The reaction SiH4(g) + Cl* → SiH3* + HCl(g) (exchange with a surface group; the two bonds swap partners) at a surface Si atom on Cl:Si(111) surface (calculated in a cell of 1.15 square nanometers) was studied in HSE06-D3(BJ)//r2SCAN+rVV10 (remark: not checked against measurements; a lower path may exist), where its E(TS) − E(adsorbed reactants) equals 4.05 eV, its transition state energy ETS referenced to the non-interacting reactants equals 3.87 eV, its reverse barrier height measured from the adsorbed product state equals 3.57 eV and its effective activation barrier E_eff (maximum height of any state above any preceding state, desorption included) equals 4.05 eV.

The reaction ZrCp(NMe2)3 → Zr(C5H5)(NMe2)2* + NMe2* (dissociative adsorption) on pristine α-quartz SiO₂(0001) reconstructed to close the surface with siloxane bridges (calculated in a cell of 1.44 square nanometers) was studied in RPBE//r2SCAN+rVV10 (remark: r2SCAN+rVV10 missed its lab check on barriers; may be largely strain; the saddle may be that of another motion), where its E(TS) − E(adsorbed reactants) equals 3.92 eV, its transition state energy ETS referenced to the non-interacting reactants equals 4.36 eV and its overall ΔE‡ (greatest rise from any state to any that follows it) equals 4.36 eV.

The etch step Cl2(g) → Cl (on its neighbour Ge) + Cl (on the site's own Ge), with the surface's Ge-Ge (the named bond) parted (the first reaction of Cl2 near the Ge-Ge chain bond of (*Ge)(*GeF)GeF2; once the site has reacted with 1 F2) on Ge(110), with one F on each top Ge atom (1.36 nm² cell) was studied in RPBE//r2SCAN+rVV10 (remark: r2SCAN+rVV10 missed its lab check on barriers; another bond may react more easily), where its forward activation barrier starting from the adsorbed reactant equals 0.53 eV, its apparent activation barrier relative to the separated reactants equals 0.65 eV, its reverse activation energy equals 1.60 eV and its Ea,overall (largest rise from any state to a later one) equals 0.65 eV.

Within HSE06-D3(BJ)//r2SCAN+rVV10 with a ωB97M-V cluster correction, the reaction N-H* + SiH2Me2 → N-SiHMe2* + H2 (first ligand exchange) on β-Si₃N₄(0001) surface with 6.0 NH₂/nm² and 6.0 NH/nm² (calculated in a cell of 1.50 square nanometers) (remark: r2SCAN+rVV10 missed its lab check on barriers) is found to have an E(TS) − E(adsorbed reactants) of 1.59 eV, a transition state energy ETS referenced to the non-interacting reactants of 1.20 eV, a reverse barrier height measured from the adsorbed product state of 2.05 eV and an effective activation barrier E_eff (maximum height of any state above any preceding state, desorption included) of 1.59 eV.

Within r2SCAN+rVV10, the reaction O-Ta(NtBu)(NEt2)2* + H2O → O-Ta(NtBu)(NEt2)(OH)* + HNEt2 (co-reactant's ligand exchange; following O-H* + Ta(NtBu)(NEt2)3 → O-Ta(NtBu)(NEt2)2* + HNEt2; the grafted Ta is bonded to one O of the surface) on amorphous Ta₂O₅ with a surface OH concentration of 4.7 per nm² (cell cross-section 1.27 nm² parallel to the surface) (remark: this method missed its lab check on barriers; one patch of a glass that a learned potential made; the starting surface has a lower form) is found to have a surface reaction barrier from the adsorbed reactant, E_act of 0.36 eV, a relative energy of the transition state (zero = separated reactants) of -0.41 eV, a reverse reaction barrier relative to the adsorbed product state of 0.83 eV and a ΔE‡_overall, largest rise from any state to a subsequent one, desorption step included of 0.86 eV.

Within rev-vdW-DF2//r2SCAN+rVV10, the reaction O-TiCl3* + H2O → O-TiCl2(OH)* + HCl (co-reactant's ligand exchange; following O-H* + TiCl4 → O-TiCl3* + HCl; the grafted Ti is bonded to one O and two OH of the surface) on hydroxylated α-Al2O3(0001), with 15.3 bridging OH per nm² (1.37 nm² cell) (remark: r2SCAN+rVV10 missed its lab check on barriers) is found to have an E(TS) − E(adsorbed reactants) of 0.83 eV, a transition state energy ETS referenced to the non-interacting reactants of 0.08 eV, a reverse barrier height measured from the adsorbed product state of 0.44 eV and an effective activation barrier E_eff (maximum height of any state above any preceding state, desorption included) of 0.98 eV.

The reaction Ga(CH3)2* + H* → GaCH3* + CH4(g) (elimination from an adsorbed fragment; the group's CH3 leaves with the other site's H) at neighbouring atoms of two dimers in one row (Ge-Ga(CH3)2 and Ge-H) on (001)-oriented Si with an otherwise H-saturated 2×1 surface reconstruction (calculated in a cell of 2.36 square nanometers) was studied in RPBE//r2SCAN+rVV10 (remark: not checked against measurements), where its energy barrier equals 1.72 eV and its reverse barrier height measured from the adsorbed product state equals 1.83 eV.

Within r2SCAN+rVV10, the etch step *OH + *OH → *O + H2O(g) (H2O forming from OH and a neighbouring OH; once the site has reacted with 2 HF) on bare m-ZrO₂(1̄11) surface (simulation cell with a 1.33 nm² cross-section parallel to the surface) (remark: not checked against measurements; the initial surface may have a lower form) is found to have an activation energy Ea of 1.56 eV and an activation energy of the reverse reaction, measured from the adsorbed products of 0.54 eV.